Simulation summary

Calculations on Si: silicon with 1 P and 2 Sb added, and 4 Si removed, in charge state +2, structure 8324c8 with PBEsol yield an energy from the start of 0.00 eV.